Simulation summary

compound  space group  functional  total magnetic moment per atom [μB per atom]
LaNi$_{3}$Pt$_{2}$  Cmmm, #65  DFT (r2SCAN)  0.28
lithium metaphosphate  C222$_{1}$, #20  hybrid DFT (HSE06)  0.00
Bi$_{2}$Hf$_{5}$S$_{13}$  R-3m, #166  r2SCAN+rVV10  0.00
Ba$_{2}$NiCl$_{6}$  Fm-3m, #225  DFT-PBE  0.00
LiLaFeTe3  Cmcm  DFT (r2SCAN)  0.00
RbMgRhI$_{6}$  Imma, #74  r2SCAN+rVV10  0.00
MgAu$_{4}$As$_{2}$  R-3m, #166  DFT (r2SCAN)  0.00
Cs$_{2}$LiMnO$_{4}$  Cmc2$_{1}$, #36  DFT (r2SCAN)  0.00